Calculated properties

We ran DFT (PBEsol) on In substituting for Sn (next to 1 C) in Sn3Si5C2Ge6 in P1 (1 in 6) and found that its a is 3.824 Å, its lattice parameter b is 6.729 Å, its unit-cell edge length c is 12.77 Å, its avg. dopant–NN distance is 2.235 Å and its relative change in volume per atom is -0.285 %.

We ran HSE06 hybrid DFT on a Te-on-Br substitution in a sheet of Sr$_2$SeBr$_2$ (site fraction 1/14) and found that its a is 4.533 Å, its thickness between the outermost atoms is 6.908 Å, its ⟨d⟩ from the doped site to its 3 NNs is 3.249 Å and its areal strain based on area per atom is 1.082 %.